First-principles data

SrAg<sub>2</sub>Au<sub>4</sub> [I4/mmm], (110) surface, sites: 1 / RPA, on RPBE's structures / ΔE_Cl* (RPA) -1.31 eV